Simulation summary

IrTiO4 in I-4m2, no. 119, (100) facet, 3.9 Å thick film by vdW-DF2 → N(E) within ~0.2 eV of E_F 0.500 states/eV per atom